Computed values

compound & method & place-exchange energy with a surface atom [eV] \\
\hline
isolated Ni adatom on strained Cu(100) (in-plane ε$_{xx}$ = ε$_{yy}$ = −1.5%) & r2SCAN+rVV10 & -0.419 \\